F-terminated α-quartz SiO₂(0001) (9.7 F/nm²), etch step (*O)2SiF2 + HF(g) + NH3(g) → (*O)SiF3 + *OH + NH3(g) (HF breaking the Si-O back bond, with NH3 as the proton's relay), computational cell spanning 1.44 nm² in the surface plane; r2SCAN+rVV10 (remark: the saddle covers only a later part of the step; charges from the smooth valence density); AIM atomic charge of the reacting O at the TS geometry -1.51 e; AIM atomic charge of the reacting Si at the TS geometry 3.28 e; AIM atomic charge of the reacting F at the TS geometry -0.84 e; AIM atomic charge of the reacting N at the TS geometry -1.26 e
a-HfO₂ with an OH site density of 6.7 sites/nm², reaction O-H* + Hf(NMe2)4 → O-Hf(NMe2)3* + HNMe2 (Hf(NMe2)4 = tetrakis(dimethylamido)hafnium) at a full inhibitor layer of trimethoxy(phenyl)silane (bound by SiPh(OMe)3 + H* → SiC8H11O2* + CH4O; 2.5 per nm²), less one molecule per cell,, cell footprint 1.19 nm²; r2SCAN+rVV10 (remark: a surface atom is drawn up, over an unknown barrier; an unconfirmed saddle; one patch of a glass that a learned potential made; the reference layer relaxed to a lower form); QTAIM charge of the reacting O atom at the transition state -1.32 e; QTAIM charge of the reacting H atom at the transition state 0.58 e; QTAIM charge of the reacting Hf atom at the transition state 2.44 e; QTAIM charge of the reacting N atom at the transition state -1.26 e
clean (0001)-oriented α-Al₂O₃ slab, ligand transfer O* + NbF5 → O-NbF4* + F*, which hands F to a top Al atom (originally bonded to 3 O), simulation cell with a 1.37 nm² cross-section parallel to the surface; r2SCAN+rVV10; Bader atomic charge of the reacting oxygen atom in the transition-state structure -1.45 e; Bader atomic charge of the reacting aluminum atom in the transition-state structure 2.59 e; Bader atomic charge of the reacting niobium atom in the transition-state structure 2.99 e; Bader atomic charge of the reacting fluorine atom in the transition-state structure -0.86 e